- ZnInAsSe (space group R3m), +1% biaxial strain in the (0001) plane, other dimensions held: r2SCAN+D3(BJ) theoretical E_gap 0.55 eV